DFT results

AgBiBr4CsI2K (space group I-4m2) by PET-OMAD-S (machine-learned potential) (remark: doubtful: the cell and its end members may not have kept one structure) -> ΔE_mix vs. F-43m CsKAgBiBr6 and F-43m CsKAgBiI6 3.954 meV per atom